According to HSE06, a substitutional Ta impurity at the Zn site (TaZn) in wurtzite ZnO (with the pure elements as reservoirs) (remark: a hybrid suits this metal reservoir poorly; not checked against measurements) has a formation energy with Fermi level in mid gap of -3.74 eV, a most stable charge with Fermi level in mid gap of 3 e and a formation energy with Fermi level at valence band top (charge +3) of -7.56 eV.
According to LC-ωPBE-D3(BJ)/SMD//B3LYP-D4, F⁻-promoted Si–O bond hydrolysis of the SiO₂ cluster model Si(OSiH₃)(OH)₂-OSiH₃ in water (3 further explicit waters, etchant at 1 mol/L, associative path) (remark: this method missed its lab check; the change with temperature is unreliable) has a log10 of the Eyring rate per bond in s⁻¹ (80 °C, 1 mol/L of etchant) of -0.4.